formula & system & functional & remark & result \\
\hline
near-interfacial dangling bond on a C atom that replaces a top-layer Si and bonds to three other C atoms in SiO2-covered polar-face 4H-SiC (model 4) & 0.9 Å into the 4H-SiC from interface 1, the Si face, (0001), of 4H-SiC against SiO2, total charge 0, reaction: C-H + H′2 → C-H′ + HH′ & RPBE & one path at one site in one model; the same calculation in HSE06 missed its lab check & energy of the reaction's starting structure, taking the isolated uncharged passivated site plus H2 in vacuum as zero 0.50 eV; energy at the top of the reaction barrier, taking the isolated uncharged passivated site plus H2 in vacuum as zero 4.55 eV; EFS relative to isolated neutral passivated site + H2(g) 0.50 eV \\
Si dangling bond with mixed back-bonding (two O, one Si) near SiO2-covered Si(110) & 1.4 Å into the amorphous SiO2 from interface 1, total charge 0, reaction: Si-H + H′2 → Si-H′ + HH′ & HISS & one path at one site in one model; the same calculation in HSE06 missed its lab check & energy of the reaction's starting structure, taking the isolated uncharged passivated site plus H2 in vacuum as zero 0.45 eV; energy at the top of the reaction barrier, taking the isolated uncharged passivated site plus H2 in vacuum as zero 2.64 eV; EFS relative to isolated neutral passivated site + H2(g) 0.06 eV \\
Ge dangling bond with two Ge and one O back bonds near the Ge(001)/GeO2 interface & 0.9 Å into the Ge from interface 1, total charge 0, reaction: Ge-H + H′2 → Ge-H′ + HH′ & DFT-r2SCAN & one path at one site in one model; an end point may not be fully relaxed; not checked against measurements & energy of the reaction's starting structure, taking the isolated uncharged passivated site plus H2 in vacuum as zero 0.36 eV \\
threefold-coordinated Si atom with one dangling bond and three N neighbours, near the interface between Si3N4 and the polar faces of GaN & 1.0 Å into the amorphous Si3N4 from interface 2, the N face, (000-1), of GaN against Si3N4, total charge 0, reaction: Si-H + H′2 → Si-H′ + HH′ & HISS & one path at one site in one model; not checked against measurements & energy of the reaction's starting structure, taking the isolated uncharged passivated site plus H2 in vacuum as zero 0.81 eV; energy at the top of the reaction barrier, taking the isolated uncharged passivated site plus H2 in vacuum as zero 2.84 eV; EFS relative to isolated neutral passivated site + H2(g) 0.14 eV \\